We ran LDA on SrMgZn2F8 (Cmmm, No. 65) (+2.4% biaxial strain in the (001) plane) and found that its computed E_gap is 4.53 eV.
We ran r2SCAN on ordered BaZr0.5Ti0.5O3 (Fm-3m, No. 225) and found that its mean atomic volume is 13.7 Å^3/atom.
When ordered Mg0.2Hg0.4Zn0.4Se (I-4m2, No. 119) is calculated with PBEsol, the compression modulus is 55 GPa.
When ordered Hf0.5Zr2.5N (C2, No. 5) is calculated with PBEsol, the compression modulus is 146 GPa.